Computed values

formula  space group  case  method  remark  result  experiment
CsMnP (cesium manganese phosphide)  P4/nmm  nonmagnetic calculation  PW91  doubtful: it includes the strain energy of another functional's geometry  energy referenced to the solution from a ferromagnetic initial guess 186.4 meV per Mn atom  -
TaNbC2  P3m1  on the lattice of TaNbN2  GGA-PBE  -  near-Fermi-level density of states (DOS, window half-width ≈ 0.2 eV) 0.690 states/eV per atom  -
VFeC (vanadium iron carbide)  P3m1  uniaxial ε_[0001] = +1.6%, ε_⊥ = 0  r2SCAN meta-GGA  -  near-Fermi-level density of states (DOS, window half-width ≈ 0.2 eV) 0.704 states/eV per atom; mean Fermi speed 2.684 10⁵ m/s; DOS spin polarization near E_F 25.80 %; largest local magnetic moment (spin contribution) 1.924 μB  -
ordered SnGe0.5Si1.5N4  Pm  uniaxially strained by -1.2% along [001]  GGA-PBE  -  m_e* 0.32 m_e  -
Si3C  R3m  -  PET-OMAD-S (machine-learned potential)  -  atomic volume 15 Å³/atom  -
ordered Mg0.25Cd0.25Zn0.5O  Amm2  uniaxially strained by +0.75% along [010]  HSE06@PBE  -  calculated direct gap E_g,dir 2.227 eV  -
Na4RuIrO6 (sodium ruthenium iridium oxide)  C2  uniaxially strained by +1.5% along [100]  MACE-MPA-0+D3(BJ) (machine-learned potential)  -  atomic volume 11 Å³/atom  -
cubic Y2O3  -  biaxially strained by -3% in the (001) plane  GGA-PBE  -  calculated band gap 4.3 eV  unstrained Y2O3 (Ia-3): band gap 5.6 eV (approximate)
Mg-Al compound MgAl  P4/mmm  -  r2SCAN meta-GGA  -  Debye temperature from elastic wave velocities 504.8 K  -
Ba5Mn3O10  I4/mmm  -  PBE+U  -  total magnetic moment per atom 0.6 Bohr magnetons per atom  -
V-Ag compound V4Ag5  I4/mmm  in the unit cell of V4Zn5  GGA-PBEsol  -  near-Fermi-level density of states (DOS, window half-width ≈ 0.2 eV) 0.725 states/eV per atom  -
ordered Cd0.75Hg0.25Se  P-43m  -  GGA-PBEsol  -  atomic volume 28 Å³/atom  -
ordered Cd0.5Hg0.5Se  P-4m2  biaxially strained by -0.5% in the (001) plane  GGA-PBEsol  -  unit cell dimension a 4.311 Å; cell length c 6.148 Å; ρ 6.845 g/cm^3; mean NN distance 2.642 Å; minimum first-shell distance around Cd 2.637 Å; maximum first-shell bond length around cadmium 2.637 Å  -
ordered Sn0.25Si0.75O2  C2/m  -  GGA-PBEsol  without LO-TO splitting  highest Γ-point phonon frequency 869 cm⁻¹  -
Mg2PBr  P-6m2  -  DFT-LDA  -  calculated direct gap E_g,dir 0.707 eV  -
Au-Cd-Sn compound AuCdSn2  P-6m2  uniaxially strained by +1.2% along [11-20]  GGA-PBE  -  cell length c 11.50 Å; ρ 8.759 g/cm^3; mean NN distance 2.891 Å; minimum first-shell distance around Sn 2.875 Å; maximum first-shell bond length around tin 3.128 Å; avg. transverse strain ε_T -0.456 %  -
δ-AuSn  P63/mmc  +3% shear strain between [0001] and [11-20]  GGA-PBE  -  near-Fermi-level density of states (DOS, window half-width ≈ 0.2 eV) 0.337 states/eV per atom; mean Fermi speed 11.40 10⁵ m/s; strain energy per atom 1.462 meV per atom; shear stress σ_s 0.702 GPa  -
Sc2YN3 (scandium yttrium nitride)  P-3m1  biaxially strained by -1% in the (0001) plane  PET-OMat-S (machine-learned potential)  -  strain energy per atom 3.324 meV per atom; direction-averaged in-plane stress σ_ip (positive for tension) -4.279 GPa  -
Ir-Ni-Cu-Al compound Ir2NiCuAl4  Cmmm  uniaxially strained by +1.2% along [010]  GGA-PBEsol  -  atomic volume 13 Å³/atom  -
ordered Rb0.5Na0.5O4Br  R3m  -  PBE+D3(BJ)  doubtful  hole effective mass (harmonic mean over directions) 3.097 m_e  -
ordered PbZr0.5Ti0.5O3  P4/mmm  at 9 GPa  GGA-PBE  -  hole effective mass (harmonic mean over directions) 0.433 m_e  -
Ga4Sb3Bi  P-43m  biaxially strained by +0.8% in the (001) plane  GGA-PBE  -  atomic volume 31 Å³/atom  -
ordered Ga0.25Al0.75N  Pmc21  ordered, space group Pmc21, 42% unlike pairs  WC  doubtful: it includes the strain energy of another functional's geometry  ΔE_f -1.2 eV atom⁻¹  -
GeGaSbS4  I-4m2  -  PET-OMAD-S (machine-learned potential)  -  atomic volume 20 Å³/atom  -